orthorhombic NbMn2TiO8 (space group Cmmm) (lattice parameters set to TiV2NbO8 values) was studied in r²SCAN, where its density of electronic states g(E) within roughly 0.4 eV on either side of the Fermi level equals 0.200 states/eV per atom and its spin polarization near E_F equals 95.78 %.
rhombohedral Co8MoNb2Ta (space group R3m) ((0001) biaxial strain, ε = +2%) was studied in GGA-PBE, where its density of electronic states g(E) within roughly 0.4 eV on either side of the Fermi level equals 1.507 states/eV per atom, its spin polarization near E_F equals -9.25 % and its max. atomic spin moment m_s equals 0.659 μ_B.
hexagonal Cu5W (space group P6_322) was studied in LAK, where its density of electronic states g(E) within roughly 0.4 eV on either side of the Fermi level equals 0.584 states/eV per atom.
Within rev-vdW-DF2, tetragonal Sn5CuO6 (space group P4mm) ((001) biaxial strain, ε = -2.4%) is found to have a density of electronic states g(E) within roughly 0.4 eV on either side of the Fermi level of 0.131 states/eV per atom, a total energy per atom referenced to zero strain of 12.58 meV atom⁻¹ and a mean in-plane stress σ_∥ (positive = tensile) of -4.913 GPa.
Within TPSS, klockmannite CuSe is found to have a density of electronic states g(E) within roughly 0.4 eV on either side of the Fermi level of 0.337 states/eV per atom.
AuGaPAs (space group Pm) was studied in optB88-vdW, where its density of electronic states g(E) within roughly 0.4 eV on either side of the Fermi level equals 0.390 states/eV per atom.
Within LDA, tetragonal Zr2CN (space group P4/mmm) (67% unlike-species pairs, P4/mmm ordering) is found to have a density of electronic states g(E) within roughly 0.4 eV on either side of the Fermi level of 0.252 states/eV per atom.
Within GGA-PBEsol, tetragonal Ti2TaBa3O9 (space group P4/mmm) (under an applied pressure of 9 GPa) is found to have a density of electronic states g(E) within roughly 0.4 eV on either side of the Fermi level of 0.173 states/eV per atom.